Simulation summary

[r²SCAN] 2H-WSe2 (P63/mmc), O on Se's site next to O on Se's site: complex binding energy for O_Se⁰ + O_Se⁰ -> (O_Se–O_Se)⁰ (> 0 is attractive) = 0.30 eV
[r2SCAN with HSE06 band edges] Na6MgS4 (P63mc), interstitial H (remark: further charges may be stable): (+/-) thermodynamic transition level above the valence band edge = 2.22 eV, (+/-) thermodynamic transition level below the conduction band edge = 1.34 eV
[r2SCAN with HSE06 band edges] AgZnPS4 (Pna21), S vacancy, site 4a at 0.17 0.95 0.85 (remark: further charges may be stable): (2+/+) thermodynamic transition level above the valence band edge = 0.59 eV, (2+/+) thermodynamic transition level below the conduction band edge = 2.80 eV, (+/0) thermodynamic transition level above the valence band edge = 0.84 eV, (+/0) thermodynamic transition level below the conduction band edge = 2.56 eV
[HSE06] Si2(CN2)N2 (Aea2), interstitial Ti: emission bandwidth at 300 K for electron capture by a center of charge +1 = 0.81 eV